compound  symmetry  method  result
Ba₄Al₂Ge₂AsP  Pm, #6  mTASK  calculated bandgap energy 0.84 eV
Sc₂IrAgAl₄  Amm2, #38  TM  DOS near E_F (about ±0.2 eV) 0.434 states/eV per atom